{"formula": "W(NtBu)2(NMe2)2 adsorbed on bare AlN(10-10)", "case": "coverage 0.59 per nm², reacted: split into WC10H24N3 (on Al and N) and C2H6N (on Al), 1 W-N bond opened", "xc": "r²SCAN+rVV10", "remark": "not checked against measurements; other products may be lower", "reactive adsorption energy from the gas (negative if exothermic) [eV]": -5.21}